First-principles data

Compound; Symmetry; Case; Method; Remark; Result
Pb₂SiGe₂; Cm; +2% strain along [100], no Poisson relaxation; DFT-PBEsol; -; "strain energy per atom 2.936 meV/atom; stress along the uniaxial loading direction (positive for tension) 1.674 GPa"
Pb₂YNbO₆; C2/m; (001) in-plane biaxial strain of +2.4%; PET-OMat-S (machine-learned potential); -; "strain energy per atom 9.461 meV/atom; mean in-plane stress σ_∥ (positive = tensile) 4.201 GPa"
gallium (Ga); R3̄m; -2.25% biaxial strain in (0001), no Poisson relaxation; BEEF-vdW; doubtful; strain energy per atom 7.667 meV/atom
Pd₄Ag; R3̄m; +2% [112̄0] uniaxial strain; DFT-PBEsol; -; "strain energy per atom 2.829 meV/atom; stress along the uniaxial loading direction (positive for tension) 2.590 GPa"
molybdenum trioxide (MoO₃); Cmcm; +1% [010] uniaxial strain; BEEF-vdW; doubtful: it relaxed to a cell whose proportions differ from the given one's by over 8%; "strain energy per atom -0.072 meV/atom; stress along the uniaxial loading direction (positive for tension) 0.187 GPa"
Ta4Os2NiPdSn4; I-4; +3% biaxial strain in the (001) plane, other dimensions held; DFT (r2SCAN); -; "strain energy per atom 40.02 meV/atom; mean in-plane stress σ_∥ (positive = tensile) 10.22 GPa"
Sn₄CGe₃; P3m1; shear strain of +1.8% between the [0001] and [11̄00] directions; DFT-PBEsol; -; "strain energy per atom 0.624 meV/atom; τ_shear 0.447 GPa"
CsRbAg₆Te₄; C2/m; +0.8% [001] uniaxial strain; DFT-PBEsol; -; "strain energy per atom 0.095 meV/atom; stress along the uniaxial loading direction (positive for tension) 0.109 GPa"
Fe₂Co₅Ni; I4/mmm; -1% [001] uniaxial strain; EAM (force field); -; "strain energy per atom 0.103 meV/atom; stress along the uniaxial loading direction (positive for tension) -0.483 GPa"
cubic BaTiO3; Pm-3m; -1.6% biaxial strain in the (001) plane; rigid-ion Morse (force field); -; "strain energy per atom 4.496 meV/atom; mean in-plane stress σ_∥ (positive = tensile) -3.599 GPa"
TaMnCoAl; F4̄3m; (110) in-plane biaxial strain of +1.6%; DFT-PBEsol; -; "strain energy per atom 8.461 meV/atom; mean in-plane stress σ_∥ (positive = tensile) 6.531 GPa"
SnGeS₃; -; 2D sheet, ε_biax = +1% in plane; DFT (r2SCAN); -; "strain energy per atom 0.542 meV/atom; average in-plane stress σ_2D (+ tensile, − compressive) 0.328 N/m"
Cs₅AuO₂Te; P4/mmm; +1.5% strain along [001], no Poisson relaxation; SevenNet-l3i5 (machine-learned potential); -; "strain energy per atom 0.901 meV/atom; stress along the uniaxial loading direction (positive for tension) 0.457 GPa"
CrB-type zirconium monosilicide; -; +2.25% [100] uniaxial strain; PET-OMAD-S (machine-learned potential); -; "strain energy per atom 3.940 meV/atom; stress along the uniaxial loading direction (positive for tension) 3.257 GPa"
Ni3In2Bi; P6/mmm; +2.25% biaxial strain in the (0001) plane; MACE-MPA-0 (machine-learned potential); -; "strain energy per atom 8.434 meV/atom; mean in-plane stress σ_∥ (positive = tensile) 3.122 GPa"
Co₄Ag₃; R3̄m; +1.5% strain along [112̄0], no Poisson relaxation; PET-OMat-S (machine-learned potential); -; "strain energy per atom 1.994 meV/atom; stress along the uniaxial loading direction (positive for tension) 2.974 GPa"
Nb₂MoRu₄Ag; P4/mmm; (001) in-plane biaxial strain of -3%; MACE-MPA-0 (machine-learned potential); doubtful: it relaxed to a cell whose proportions differ from the given one's by over 8%; "strain energy per atom 13.80 meV/atom; mean in-plane stress σ_∥ (positive = tensile) -4.444 GPa"
manganese(III) oxide (Mn₂O₃); R3̄; (0001) in-plane biaxial strain of -2%; SevenNet-l3i5 (machine-learned potential); doubtful; "strain energy per atom 6.210 meV/atom; mean in-plane stress σ_∥ (positive = tensile) -5.275 GPa"
CdHgZn₂Te₄; Pm; (001) in-plane biaxial strain of -2.4%; Stillinger-Weber (force field); -; "strain energy per atom 8.839 meV/atom; mean in-plane stress σ_∥ (positive = tensile) -1.931 GPa"
Ruddlesden-Popper barium orthostannate; I4/mmm; +2% strain along [110], no Poisson relaxation; PET-OMAD-S (machine-learned potential); -; "strain energy per atom 3.456 meV/atom; stress along the uniaxial loading direction (positive for tension) 3.304 GPa"
GeAs₄STe₆; P3̄m1; (0001) in-plane biaxial strain of +1.5%; r²SCAN+rVV10; -; "strain energy per atom 3.755 meV/atom; mean in-plane stress σ_∥ (positive = tensile) 1.461 GPa"
In2Ga3As2Bi3; Imm2; -1.5% biaxial strain in the (001) plane; SevenNet-0 (machine-learned potential); -; "strain energy per atom 1.859 meV/atom; mean in-plane stress σ_∥ (positive = tensile) -0.627 GPa"
Cu3Sn; P63/mmc; +2.4% biaxial strain in the (11-20) plane, other dimensions held; DFT (r2SCAN); -; "strain energy per atom 12.19 meV/atom; mean in-plane stress σ_∥ (positive = tensile) 5.697 GPa"
FeCo₄Ni₂; R3m; (0001) in-plane biaxial strain of -0.5%; MEAM (force field); -; "strain energy per atom 0.659 meV/atom; mean in-plane stress σ_∥ (positive = tensile) -1.960 GPa"
LaNi₂AsN; Cmcm; shear strain of +3% between the [001] and [010] directions; PET-OMat-S (machine-learned potential); -; "strain energy per atom 2.639 meV/atom; τ_shear 1.947 GPa"
V₃Mn₄Si; R3̄m; +2% [11̄00] uniaxial strain; PET-OMat-S (machine-learned potential); -; "strain energy per atom 3.997 meV/atom; stress along the uniaxial loading direction (positive for tension) 5.450 GPa"
Ba₂Ga₃Al₄Ge; P4̄m2; (001) in-plane biaxial strain of +3%; hybrid DFT (HSE06); doubtful; strain energy per atom 13.38 meV/atom
U₂OsC₂; I4/mmm; (001) in-plane biaxial strain of +1.2%; PET-OMat-S (machine-learned potential); -; "strain energy per atom 4.613 meV/atom; mean in-plane stress σ_∥ (positive = tensile) 4.091 GPa"
PtNi₇; P6̄m2; +2.4% biaxial strain in (0001), no Poisson relaxation; MEAM (force field); -; "strain energy per atom 18.05 meV/atom; mean in-plane stress σ_∥ (positive = tensile) 9.756 GPa"
Sc₂HfNiCu₂Al₃; Amm2; (001) in-plane biaxial strain of +1.2%; PET-OMat-S (machine-learned potential); -; "strain energy per atom 2.560 meV/atom; mean in-plane stress σ_∥ (positive = tensile) 2.010 GPa"
BiN2F5; Immm; +1.5% biaxial strain in the (100) plane; PET-OMat-S+D3(BJ) (machine-learned potential); -; "strain energy per atom 0.388 meV/atom; mean in-plane stress σ_∥ (positive = tensile) 0.208 GPa"
MoPt₃; Pm3̄m; +1.5% biaxial strain in (001), no Poisson relaxation; SevenNet-0 (machine-learned potential); -; "strain energy per atom 10.77 meV/atom; mean in-plane stress σ_∥ (positive = tensile) 6.969 GPa"